First-principles data

According to r2SCAN, BaLaMgRuO6 (F-43m) has a net spin moment of 0.0 μB/atom.
According to r2SCAN, orthorhombic Ru3AlSi2 (Pmma, No. 51) has a net spin moment of 0.0 μB/atom.
At the r2SCAN level, Ruddlesden–Popper GTOS shows a net spin moment of 0.0 μB/atom.
At the r2SCAN+rVV10 level, monoclinic Ag2ZrTe3 (C2/m, No. 12) shows a net spin moment of 0.0 μB/atom.
According to r2SCAN, cubic Zr2MoPd (Fm-3m, No. 225) has a net spin moment of 0.0 μB/atom.
At the r2SCAN level, tetragonal HfAu (P4/mmm, No. 123) shows a net spin moment of 0.0 μB/atom.
According to r2SCAN+rVV10, rhombohedral Dy(HCO2)3 (dysprosium(III) formate) (R3m, No. 160) (remark: 4f moments left out) has a net spin moment of 0.0 μB/atom.
According to r2SCAN, orthorhombic Cs3AuSi4 (Pmmn, No. 59) has a net spin moment of 0.0 μB/atom.
According to r2SCAN, hexagonal HoNi3Be2 (P6/mmm, No. 191) (remark: 4f moments left out) has a net spin moment of 0.0 μB/atom.
At the r2SCAN level, zinc-blende ZnSe (F-43m, No. 216) shows a net spin moment of 0.0 μB/atom.
At the r2SCAN level, tetragonal MgAs4 (P4_12_12, No. 92) shows a net spin moment of 0.0 μB/atom.
At the r2SCAN+rVV10 level, tetragonal BaLaBi (I4/mmm, No. 139) (remark: the magnetic order is undecided) shows a net spin moment of 0.3 μB/atom.
According to r2SCAN, Cu2InS3 (Cc) has a net spin moment of 0.0 μB/atom.
According to r2SCAN, cubic Pt2ZrIn (Fm-3m, No. 225) has a net spin moment of 0.0 μB/atom.
According to r2SCAN, Cu2NiSnO4 (P2/m) has a net spin moment of 0.0 μB/atom.
According to vdW-DF-cx, Rb2S (Pnma) has a net spin moment of 0.0 μB/atom.
According to r2SCAN, rhombohedral MnZr4(PO4)6 (R-3, No. 148) (remark: the magnetic order is undecided) has a net spin moment of 0.1 μB/atom.
At the r2SCAN level, tetragonal Sc2BiO (P4/nmm, No. 129) shows a net spin moment of 0.0 μB/atom.
At the r2SCAN+rVV10 level, Cu3VTe2S2 (Cmm2) shows a net spin moment of 0.0 μB/atom.
According to r2SCAN, trigonal ordered CuIn0.5Al0.5O2 (P-3m1, No. 164) has a net spin moment of 0.0 μB/atom.
At the r2SCANh level, GaGeO3 (P-31m) shows a net spin moment of 0.0 μB/atom.
According to r2SCAN, trigonal Dy3P2Se (P-3m1, No. 164) (remark: 4f moments left out) has a net spin moment of 0.0 μB/atom.
According to r2SCANh, orthorhombic Ti3Sn2O10 (Cmm2, No. 35) has a net spin moment of 0.0 μB/atom.
At the r2SCANh level, orthorhombic CdInAsS (Pca2_1, No. 29) shows a net spin moment of 0.0 μB/atom.